Relaxed structures from a DFT study of interstitial Cu at the Ga core of the 90° Shockley partial in GaSb (F-43m)

They can include metastable forms and reference structures, such as a clean host or a free molecule. Learned potentials proposed many of the starting structures, and made any amorphous part.

The defect in the dipole's cell (CuGa288Sb288, charge +1), relaxed in r2SCAN:
577
Lattice="21.2393 -21.3152 0.0118 23.7565 21.3152 -0.032 0 0 17.3492" pbc="T T T"
Sb 22.11 -18.197 0.011
Sb 16.969 -14.635 0.011
Sb 24.481 -14.635 0.005
Ga 19.476 -13.741 0.011
Sb 11.88 -11.1 0.021
Sb 19.44 -11.081 0.01
Sb 26.918 -11.07 0
Ga 21.95 -10.2 0.007
Sb 29.426 -7.56 -0.004
Sb 21.982 -7.542 0.009
Ga 24.49 -6.651 0.004
Ga 31.918 -6.7 0.018
Ga 9.307 -6.638 0.012
Ga 16.982 -6.644 0.002
Sb 9.222 -3.974 0.003
Sb 17.105 -3.984 -0.005
Sb 24.608 -3.991 0.004
Sb 31.965 -4.05 0.017
Ga 4.154 -3.124 0.02
Ga 19.655 -3.105 0.002
Ga 27.119 -3.095 -0.004
Sb 20.006 -0.458 0.005
Ga 1.225 0.463 0.042
Ga 8.614 0.492 0.001
Sb 22.849 3.105 -0.001
Sb 38.347 3.063 0.007
Sb 15.51 3.236 0.002
Ga 25.374 4.011 -0.001
Ga 40.84 4.021 -0.009
Ga 17.99 4.056 0.003
Sb 33.094 6.602 0.025
Sb 18.062 6.688 0.007
Sb 25.495 6.668 0
Ga 28.017 7.546 0.004
Ga 35.624 7.52 -0.005
Ga 20.547 7.565 -0.001
Sb 13.125 10.187 -0.017
Sb 20.572 10.211 0.004
Sb 28.06 10.209 0
Ga 15.609 11.049 0.027
Ga 23.058 11.108 -0.006
Ga 30.577 11.091 0.013
Sb 23.022 13.764 -0.008
Sb 30.556 13.761 -0.006
Ga 18.055 14.575 -0.013
Ga 25.514 14.653 -0.011
Sb 25.409 17.313 -0.017
Ga 20.403 18.184 -0.014
Sb 3.77 -0.464 0.094
Ga 33.069 3.909 0.071
Sb 15.584 13.685 0.069
Ga 34.466 -3.261 0.191
Ga 14.95 0.676 0.344
Sb 34.985 -0.682 0.699
Ga 12.658 0.67 1.337
Sb 37.624 -0.657 1.92
Sb 13.231 -3.862 2.001
Sb 11.872 3.156 2.02
Sb 30.625 -11.093 2.144
Ga 13.174 -6.552 2.096
Ga 15.861 -3.046 2.143
Sb 31.102 -0.497 2.123
Ga 26.276 0.462 2.095
Ga 42.51 0.477 2.145
Ga 7.017 4.073 2.116
Ga 14.284 4.152 2.136
Ga 9.417 7.597 2.094
Sb 18.382 -18.188 2.181
Ga 20.864 -17.275 2.174
Sb 20.745 -14.627 2.176
Sb 28.187 -14.608 2.153
Ga 15.652 -13.793 2.181
Ga 23.239 -13.746 2.173
Sb 15.648 -11.105 2.173
Sb 23.198 -11.092 2.172
Ga 33.126 -10.284 2.16
Ga 10.621 -10.171 2.193
Ga 18.172 -10.204 2.182
Ga 25.688 -10.196 2.171
Sb 33.113 -7.659 2.167
Sb 10.637 -7.474 2.178
Sb 18.21 -7.532 2.188
Sb 25.713 -7.546 2.171
Ga 20.738 -6.655 2.179
Ga 28.208 -6.67 2.162
Sb 5.464 -3.98 2.195
Sb 20.864 -3.992 2.185
Sb 28.301 -4.014 2.164
Ga 38.004 -3.272 2.17
Ga 30.796 -3.154 2.189
Ga 7.983 -3.081 2.223
Ga 23.391 -3.091 2.17
Sb 16.408 -0.43 2.248
Sb 23.725 -0.442 2.153
Ga 18.901 0.449 2.206
Ga 5.081 0.499 2.196
Sb 4.576 3.134 2.155
Sb 19.143 3.103 2.174
Sb 26.632 3.107 2.154
Ga 36.93 3.859 2.169
Ga 21.64 4.002 2.171
Ga 29.203 3.967 2.162
Sb 29.291 6.641 2.164
Sb 36.881 6.568 2.157
Sb 21.759 6.657 2.168
Sb 14.349 6.76 2.169
Ga 31.837 7.501 2.207
Ga 16.845 7.563 2.176
Ga 24.257 7.561 2.168
Sb 16.853 10.194 2.19
Sb 24.301 10.221 2.167
Sb 31.866 10.196 2.179
Ga 19.329 11.089 2.172
Ga 26.806 11.111 2.166
Sb 19.291 13.735 2.171
Sb 26.786 13.776 2.161
Ga 21.765 14.637 2.162
Ga 29.297 14.666 2.169
Sb 21.654 17.291 2.152
Ga 24.123 18.195 2.151
Sb 23.778 20.857 2.164
Ga 35.588 -6.815 2.278
Sb 34.284 3.009 2.294
Sb 35.56 -4.184 2.379
Sb 7.786 -0.406 2.353
Ga 33.547 0.444 2.614
Sb 12.659 -0.384 3.869
Ga 12.089 -2.982 4.227
Sb 41.225 -0.464 4.247
Ga 29.869 0.448 4.243
Ga 38.649 0.453 4.202
Ga 10.653 4.097 4.21
Sb 10.644 6.729 4.248
Sb 16.965 -14.648 4.344
Sb 24.479 -14.641 4.344
Ga 19.475 -13.754 4.345
Ga 26.956 -13.753 4.336
Sb 19.443 -11.095 4.343
Sb 26.905 -11.111 4.336
Ga 14.391 -10.16 4.331
Ga 21.952 -10.21 4.341
Ga 29.388 -10.246 4.32
Sb 21.987 -7.552 4.34
Sb 29.38 -7.616 4.33
Sb 14.41 -7.466 4.304
Ga 31.881 -6.847 4.335
Ga 24.489 -6.653 4.337
Sb 31.88 -4.231 4.332
Sb 24.607 -3.998 4.333
Ga 27.112 -3.105 4.329
Sb 27.381 -0.451 4.305
Ga 1.207 0.519 4.334
Sb 15.432 3.101 4.276
Sb 22.864 3.106 4.335
Sb 38.315 3.096 4.321
Sb 8.169 3.208 4.321
Ga 17.92 3.986 4.336
Ga 25.39 4.007 4.326
Ga 40.836 4.009 4.309
Sb 18.033 6.639 4.342
Sb 25.511 6.67 4.329
Ga 20.522 7.533 4.335
Ga 35.625 7.504 4.337
Ga 13.121 7.595 4.335
Ga 28.034 7.558 4.328
Sb 13.113 10.219 4.342
Sb 20.559 10.185 4.335
Sb 28.084 10.231 4.329
Ga 23.045 11.093 4.336
Ga 30.608 11.133 4.339
Sb 23.011 13.75 4.332
Sb 30.621 13.821 4.331
Ga 18.052 14.594 4.349
Ga 25.503 14.637 4.328
Sb 25.387 17.298 4.321
Ga 20.409 18.201 4.316
Sb 22.116 -18.159 4.352
Ga 24.599 -17.286 4.353
Sb 11.88 -11.111 4.356
Ga 16.957 -6.607 4.355
Ga 9.391 -6.526 4.36
Sb 39.217 -4.073 4.364
Sb 17.046 -3.935 4.364
Sb 9.429 -3.815 4.355
Ga 4.128 -3.145 4.354
Ga 19.621 -3.083 4.35
Sb 3.727 -0.48 4.356
Sb 19.987 -0.438 4.425
Cu 6.311 0.326 4.403
Ga 15.148 0.431 4.394
Ga 22.537 0.456 4.361
Sb 30.431 3.064 4.359
Sb 33.088 6.591 4.408
Ga 15.615 11.029 4.368
Sb 15.601 13.656 4.409
Ga 34.289 -3.288 4.545
Ga 33.052 3.896 4.469
Ga 8.861 0.641 4.696
Sb 33.799 -0.695 5.07
Ga 11.136 0.647 5.749
Sb 31.148 -0.669 6.264
Sb 37.664 -0.505 6.435
Ga 42.488 0.46 6.419
Sb 11.805 3.159 6.37
Ga 9.426 7.579 6.439
Sb 18.353 -18.201 6.515
Ga 20.843 -17.291 6.529
Sb 20.733 -14.639 6.521
Sb 28.184 -14.602 6.519
Ga 23.229 -13.758 6.517
Ga 15.699 -13.741 6.512
Sb 15.672 -11.071 6.496
Sb 23.187 -11.104 6.513
Sb 30.629 -11.1 6.485
Ga 10.622 -10.178 6.526
Ga 18.192 -10.193 6.51
Ga 25.676 -10.213 6.503
Ga 33.116 -10.25 6.522
Sb 25.695 -7.565 6.507
Sb 33.108 -7.624 6.531
Sb 10.637 -7.483 6.527
Sb 18.229 -7.532 6.505
Ga 20.753 -6.654 6.507
Ga 28.189 -6.707 6.502
Ga 13.17 -6.559 6.495
Sb 28.252 -4.064 6.505
Sb 5.433 -4.019 6.516
Sb 20.878 -3.998 6.503
Sb 13.221 -3.867 6.483
Ga 30.741 -3.27 6.481
Ga 37.962 -3.169 6.511
Ga 7.942 -3.112 6.5
Ga 23.404 -3.097 6.504
Sb 23.75 -0.45 6.517
Ga 26.257 0.479 6.495
Sb 4.58 3.134 6.521
Sb 19.12 3.092 6.509
Sb 26.613 3.122 6.505
Ga 14.304 4.007 6.46
Ga 21.632 3.989 6.5
Ga 29.163 4.005 6.498
Ga 37.036 3.989 6.529
Ga 7.028 4.081 6.519
Sb 21.753 6.649 6.503
Sb 14.326 6.656 6.484
Sb 29.276 6.668 6.507
Sb 36.947 6.656 6.504
Ga 16.814 7.526 6.511
Ga 24.256 7.545 6.498
Ga 31.814 7.54 6.544
Sb 16.84 10.167 6.534
Sb 24.297 10.205 6.501
Sb 31.857 10.221 6.518
Ga 19.324 11.058 6.504
Ga 26.802 11.09 6.499
Sb 19.299 13.704 6.502
Sb 26.772 13.753 6.496
Ga 21.763 14.643 6.498
Ga 29.279 14.634 6.493
Sb 21.657 17.303 6.49
Ga 24.129 18.207 6.489
Sb 23.802 20.872 6.467
Ga 35.595 -6.803 6.582
Ga 15.815 -3.005 6.557
Ga 4.833 0.473 6.598
Ga 18.674 0.453 6.584
Sb 34.517 3.061 6.638
Sb 35.567 -4.172 6.651
Sb 7.35 -0.491 6.69
Sb 16.069 -0.346 6.739
Ga 35.237 0.49 6.948
Sb 11.083 -0.425 8.223
Ga 30.134 0.451 8.546
Sb 14.445 -7.518 8.642
Ga 11.718 -3.028 8.558
Sb 27.548 -0.455 8.598
Sb 41.387 -0.466 8.627
Ga 38.902 0.437 8.553
Sb 30.468 3.092 8.638
Ga 10.691 4.106 8.567
Sb 10.648 6.728 8.608
Ga 13.135 7.563 8.65
Sb 22.109 -18.2 8.692
Ga 24.578 -17.292 8.701
Sb 16.969 -14.635 8.687
Sb 24.482 -14.639 8.686
Ga 19.476 -13.741 8.692
Ga 26.95 -13.712 8.678
Sb 11.88 -11.101 8.698
Sb 19.44 -11.081 8.686
Sb 26.918 -11.072 8.674
Ga 14.403 -10.195 8.67
Ga 21.95 -10.201 8.682
Ga 29.41 -10.205 8.654
Sb 29.426 -7.561 8.67
Sb 21.983 -7.542 8.683
Ga 24.49 -6.651 8.678
Ga 31.918 -6.7 8.692
Ga 9.305 -6.639 8.696
Ga 16.983 -6.645 8.677
Sb 39.208 -4.1 8.656
Sb 9.219 -3.973 8.703
Sb 17.105 -3.985 8.671
Sb 24.608 -3.991 8.678
Sb 31.965 -4.05 8.692
Ga 4.148 -3.116 8.696
Ga 19.656 -3.105 8.677
Ga 27.119 -3.095 8.67
Sb 20.008 -0.458 8.678
Ga 1.215 0.459 8.716
Ga 22.521 0.459 8.66
Sb 8.265 3.147 8.66
Sb 22.85 3.105 8.674
Sb 38.346 3.063 8.681
Sb 15.51 3.236 8.675
Ga 33.069 3.909 8.746
Ga 25.374 4.011 8.673
Ga 40.84 4.021 8.668
Ga 17.991 4.057 8.676
Sb 33.094 6.602 8.7
Sb 18.062 6.689 8.681
Sb 25.495 6.668 8.675
Ga 28.017 7.545 8.679
Ga 35.624 7.52 8.671
Ga 20.547 7.565 8.673
Sb 13.125 10.188 8.658
Sb 20.571 10.211 8.678
Sb 28.059 10.209 8.676
Ga 15.609 11.049 8.701
Ga 23.058 11.107 8.669
Ga 30.577 11.09 8.69
Sb 15.583 13.684 8.744
Sb 23.021 13.763 8.667
Sb 30.555 13.76 8.675
Ga 18.055 14.575 8.661
Ga 25.512 14.653 8.665
Sb 25.407 17.312 8.658
Ga 20.402 18.184 8.66
Sb 3.755 -0.459 8.793
Ga 8.649 0.498 8.789
Ga 34.466 -3.261 8.865
Ga 14.955 0.676 9.017
Sb 34.986 -0.682 9.373
Ga 12.672 0.671 10.026
Sb 37.626 -0.656 10.594
Sb 13.232 -3.865 10.683
Sb 11.875 3.158 10.701
Sb 28.186 -14.611 10.829
Sb 15.649 -11.106 10.848
Sb 23.198 -11.093 10.847
Sb 30.625 -11.092 10.819
Ga 33.126 -10.283 10.835
Ga 25.687 -10.197 10.846
Sb 33.114 -7.659 10.841
Sb 25.713 -7.547 10.845
Ga 28.208 -6.67 10.837
Ga 13.174 -6.554 10.772
Sb 28.301 -4.015 10.839
Ga 38.005 -3.271 10.845
Ga 23.391 -3.091 10.844
Ga 15.861 -3.044 10.818
Sb 31.102 -0.498 10.798
Sb 23.725 -0.442 10.828
Ga 26.276 0.462 10.77
Ga 42.506 0.476 10.818
Sb 4.588 3.107 10.846
Sb 19.143 3.104 10.848
Sb 26.631 3.107 10.829
Ga 36.929 3.858 10.843
Ga 21.64 4.003 10.845
Ga 29.202 3.967 10.837
Ga 7.019 4.069 10.806
Ga 14.286 4.152 10.811
Sb 29.291 6.641 10.839
Sb 36.881 6.566 10.832
Sb 21.759 6.658 10.843
Sb 14.351 6.761 10.845
Ga 9.415 7.598 10.773
Ga 24.257 7.562 10.843
Sb 24.301 10.222 10.842
Ga 19.329 11.088 10.847
Ga 26.806 11.114 10.841
Sb 19.29 13.734 10.846
Sb 26.786 13.778 10.837
Ga 21.762 14.635 10.837
Ga 29.294 14.678 10.845
Sb 21.651 17.288 10.826
Ga 24.118 18.195 10.825
Sb 23.767 20.854 10.839
Sb 18.381 -18.19 10.856
Ga 20.867 -17.286 10.862
Sb 20.746 -14.635 10.854
Ga 15.652 -13.794 10.856
Ga 23.237 -13.746 10.852
Ga 10.621 -10.17 10.871
Ga 18.172 -10.204 10.857
Sb 10.636 -7.473 10.859
Sb 18.21 -7.532 10.863
Ga 20.738 -6.654 10.854
Sb 5.457 -3.97 10.875
Sb 20.864 -3.992 10.86
Ga 30.796 -3.155 10.863
Ga 7.963 -3.022 10.905
Sb 16.413 -0.43 10.921
Ga 18.904 0.449 10.879
Ga 5.084 0.467 10.929
Ga 31.836 7.501 10.882
Ga 16.846 7.563 10.851
Sb 16.853 10.194 10.865
Sb 31.866 10.196 10.856
Ga 35.588 -6.814 10.953
Sb 34.284 3.009 10.968
Sb 35.561 -4.183 11.054
Sb 7.674 -0.355 11.085
Ga 33.547 0.443 11.289
Sb 12.672 -0.382 12.548
Ga 12.08 -2.975 12.902
Sb 41.227 -0.463 12.924
Ga 29.869 0.448 12.918
Ga 38.651 0.452 12.879
Ga 10.669 4.117 12.897
Sb 10.655 6.743 12.924
Sb 22.121 -18.198 13.025
Ga 24.594 -17.297 13.025
Sb 16.965 -14.649 13.019
Sb 24.477 -14.649 13.018
Ga 19.475 -13.756 13.019
Ga 26.953 -13.755 13.01
Sb 11.881 -11.113 13.03
Sb 19.443 -11.096 13.018
Sb 26.904 -11.112 13.01
Ga 14.391 -10.16 13.006
Ga 21.951 -10.208 13.015
Ga 29.387 -10.247 12.995
Sb 21.987 -7.551 13.015
Sb 29.38 -7.616 13.005
Sb 14.411 -7.466 12.98
Ga 31.881 -6.847 13.009
Ga 24.489 -6.654 13.011
Ga 16.957 -6.606 13.029
Ga 9.386 -6.504 13.033
Sb 31.88 -4.231 13.007
Sb 39.218 -4.071 13.039
Sb 24.607 -3.999 13.008
Sb 17.046 -3.934 13.039
Sb 9.414 -3.79 13.032
Ga 4.11 -3.116 13.027
Ga 19.62 -3.083 13.025
Ga 27.112 -3.105 13.004
Sb 3.752 -0.455 13.028
Sb 27.381 -0.452 12.98
Ga 1.244 0.466 13.004
Ga 22.537 0.456 13.036
Sb 15.434 3.102 12.952
Sb 22.863 3.107 13.01
Sb 30.43 3.063 13.034
Sb 38.314 3.095 12.996
Sb 8.203 3.232 12.998
Ga 17.921 3.987 13.011
Ga 25.389 4.007 13
Ga 40.834 4.007 12.983
Sb 18.033 6.64 13.017
Sb 25.511 6.671 13.004
Ga 20.522 7.533 13.01
Ga 35.625 7.503 13.012
Ga 13.128 7.605 13.011
Ga 28.034 7.56 13.003
Sb 13.118 10.226 13.016
Sb 20.558 10.185 13.01
Sb 28.085 10.234 13.004
Ga 15.619 11.034 13.042
Ga 23.043 11.092 13.01
Ga 30.608 11.139 13.013
Sb 23.01 13.749 13.006
Sb 30.62 13.829 13.004
Ga 18.054 14.597 13.024
Ga 25.499 14.64 13.002
Sb 25.384 17.297 12.995
Ga 20.41 18.201 12.991
Sb 19.987 -0.437 13.1
Ga 15.156 0.432 13.07
Ga 33.052 3.895 13.144
Sb 33.088 6.591 13.083
Sb 15.603 13.66 13.084
Ga 34.29 -3.288 13.219
Ga 8.792 0.666 13.356
Sb 33.8 -0.695 13.744
Ga 11.074 0.656 14.361
Sb 31.149 -0.669 14.938
Sb 11.817 3.144 15.042
Sb 37.666 -0.504 15.112
Ga 42.493 0.46 15.098
Ga 14.304 4.008 15.137
Ga 9.427 7.582 15.112
Sb 23.805 20.871 15.143
Sb 18.353 -18.202 15.188
Ga 20.847 -17.301 15.188
Sb 20.734 -14.645 15.192
Sb 28.185 -14.6 15.192
Ga 23.228 -13.757 15.185
Ga 15.699 -13.741 15.186
Sb 15.672 -11.071 15.171
Sb 23.186 -11.103 15.186
Sb 30.63 -11.098 15.16
Ga 10.621 -10.176 15.197
Ga 18.192 -10.192 15.183
Ga 25.676 -10.214 15.177
Ga 33.117 -10.248 15.196
Sb 25.695 -7.566 15.182
Sb 33.109 -7.623 15.206
Sb 10.636 -7.48 15.193
Sb 18.228 -7.531 15.179
Ga 20.752 -6.654 15.182
Ga 28.189 -6.707 15.176
Ga 13.169 -6.555 15.169
Sb 28.252 -4.065 15.18
Sb 5.43 -4.008 15.181
Sb 20.877 -3.997 15.178
Sb 13.219 -3.863 15.156
Ga 30.742 -3.27 15.156
Ga 37.963 -3.169 15.187
Ga 7.924 -3.057 15.178
Ga 23.404 -3.097 15.178
Ga 15.812 -3.004 15.231
Sb 23.749 -0.45 15.193
Ga 4.854 0.464 15.23
Ga 26.257 0.479 15.17
Sb 4.589 3.123 15.183
Sb 19.12 3.093 15.184
Sb 26.612 3.122 15.18
Ga 21.631 3.989 15.175
Ga 29.163 4.005 15.173
Ga 37.036 3.988 15.203
Ga 7.031 4.085 15.183
Sb 21.753 6.649 15.178
Sb 14.328 6.656 15.158
Sb 29.276 6.668 15.182
Sb 36.948 6.655 15.178
Ga 16.815 7.527 15.186
Ga 24.256 7.546 15.173
Ga 31.813 7.541 15.217
Sb 16.842 10.168 15.208
Sb 24.297 10.206 15.175
Sb 31.857 10.222 15.191
Ga 19.324 11.059 15.179
Ga 26.802 11.093 15.173
Sb 19.299 13.704 15.177
Sb 26.773 13.756 15.168
Ga 21.762 14.643 15.173
Ga 29.279 14.646 15.166
Sb 21.657 17.302 15.165
Ga 24.128 18.208 15.163
Ga 35.596 -6.802 15.257
Sb 35.567 -4.171 15.326
Sb 7.325 -0.44 15.264
Ga 18.674 0.453 15.259
Sb 34.517 3.061 15.313
Sb 16.071 -0.345 15.416
Ga 35.237 0.489 15.623
Sb 11.079 -0.41 16.871
Ga 11.715 -3.008 17.226
Ga 38.903 0.437 17.231
Ga 30.134 0.451 17.22
Ga 10.694 4.101 17.228
Ga 24.576 -17.286 17.342
Ga 26.95 -13.71 17.349
Ga 14.402 -10.194 17.344
Ga 29.411 -10.204 17.329
Sb 14.444 -7.516 17.315
Sb 39.209 -4.1 17.331
Sb 27.548 -0.455 17.272
Sb 41.388 -0.466 17.304
Ga 22.52 0.459 17.336
Sb 8.264 3.147 17.327
Sb 30.468 3.092 17.313
Sb 10.648 6.724 17.28
Ga 13.134 7.562 17.322
